Within HSE12s, ZnO (F-43m) (uniaxially strained by +1.5% along [001]) is found to have a theoretical minimum vertical band gap of 2.788 eV. When unstrained ZnO (zinc blende, F-43m) is measured, the band gap is 3.27 eV.
Within mBJ, AlB2N3 (I-4m2) is found to have a theoretical minimum vertical band gap of 5.041 eV.
Mg3ZnO4 (Pm-3m) (uniaxially strained by -4.5% along [111]) was studied in mTASK, where its theoretical minimum vertical band gap equals 5.376 eV.
C40 CrSi2 (P6222) (under biaxial strain of -2% in the (0001) plane) was studied in rSCAN, where its theoretical minimum vertical band gap equals 0.846 eV. In experiments on unstrained CrSi2 (P6222), the smallest direct gap is 0.67 eV (optical absorption).
Within r2SCANh, Ga2O3 (R-3) (same cell size and shape as Al2O3) is found to have a theoretical minimum vertical band gap of 5.845 eV. In experiments on unstrained Ga2O3 (β, C2/m), the smallest direct gap is 4.9 eV (ARPES).
Within rVV10, Mg2Al2S3Te2 (P-3m1) is found to have a theoretical minimum vertical band gap of 2.525 eV.
CaSr3S4 (P4/mmm) was studied in DD-RSH-CAM, where its theoretical minimum vertical band gap equals 4.232 eV.
SrSbBiO6 (P312) (uniaxially strained by +3% along [11-20]) was studied in OFR2, where its theoretical minimum vertical band gap equals 1.853 eV.
CdGeTeO6 (P312) was studied in r2SCAN+D3(BJ), where its theoretical minimum vertical band gap equals 3.107 eV.
Hf2N2S (Immm) (same cell size and shape as Hf2N2Se) was studied in WC, where its theoretical minimum vertical band gap equals 1.978 eV.
Zn5S3SeTe (Imm2) was studied in hybrid DFT (HSE06), where its theoretical minimum vertical band gap equals 2.189 eV.
Within DFT (LDA), B3 MgSe (under biaxial strain of +1.2% in the (111) plane) is found to have a theoretical minimum vertical band gap of 2.253 eV. When unstrained MgSe (zinc blende, F-43m) is measured, the band gap is 4.05 eV (300 K).
Within DD-RSH-CAM, Zn2Si2PAs3 (C2) ((001) plane strained biaxially by +3%, remaining dimensions unchanged) is found to have a theoretical minimum vertical band gap of 1.789 eV.
MgGa2HfO6 (R3) (uniaxially strained by -1.2% along [11-20]) was studied in DFT (PBEsol), where its theoretical minimum vertical band gap equals 3.640 eV.
Within hybrid DFT (HSE06), Ga3Al2N4As (Cm) (remark: doubtful) is found to have a theoretical minimum vertical band gap of 0.543 eV.
Within hybrid DFT (HSE06), Pb4SSe2Te (R3m) ((11-20) plane strained biaxially by +3%, remaining dimensions unchanged) is found to have a theoretical minimum vertical band gap of 1.204 eV, a total energy per atom referenced to zero strain of 12.88 meV/atom and an average in-plane stress (σxx + σyy)/2 (tensile > 0) of 2.041 GPa.